First-principles data

Formula & Space group & System & Functional & Remark & Result \\
\hline
HfO2 & Pca21 & B on O's site, on the 4a site with 3 Hf + 1 O neighbours at a mean 2.21 Å & r2SCAN with HSE06 band edges & the host's gap may be too narrow & transition level above valence band (+3/+2) 3.62 eV; transition level below conduction band (+3/+2) 2.46 eV; transition level above valence band (0/-1) 4.19 eV; transition level below conduction band (0/-1) 1.89 eV; transition level above valence band (-1/-3) 4.47 eV; transition level below conduction band (-1/-3) 1.61 eV \\
rutile SnO$_{2}$ & P4$_{2}$/mnm & $\mathrm{Au_{i}}$ & HSE06 & a lower state may be missing; spin-orbit coupling matters here, and is left out; less sure for a partly filled d or f shell; a charge may not be stable; the host's gap may be too narrow; this method missed its lab check & transition level above valence band (+3/+2) 1.37 eV; transition level below conduction band (+3/+2) 1.49 eV; transition level above valence band (+2/+1) 1.54 eV; transition level below conduction band (+2/+1) 1.32 eV \\